Simulation summary

LDA run on HgCu2SiSe4 [I-42m, tetragonal], -4.5% biaxial strain parallel to (001), zero out-of-plane strain finished: theoretical energy gap = 0.21 eV
HSE run on In3V2 [C2/m, monoclinic] finished: bulk modulus = 89 GPa
vdW-DF3-opt2 run on Al2CdW [I4/mmm, tetragonal] finished: density of states within about 0.4 eV of the Fermi energy = 0.211 states/eV per atom
r²SCAN run on Pb4CaSe2S3 [C2/m, monoclinic] finished: theoretical energy gap = 1.34 eV